Computed values

Compound	System	Method	Minimum Cl-Cu distance between adsorbate Cl and surface Cu [Å]	Minimum S-Cu distance between adsorbate S and surface Cu [Å]	Minimum O-Cu distance between adsorbate O and surface Cu [Å]
SOCl2(ads) on clean Cu(111)	coverage 1.14 per nm², reacted: split into SO (on Cu) and 2 × Cl (on Cu), 2 S-Cl bonds opened	r2SCAN+rVV10	2.33	2.23	1.94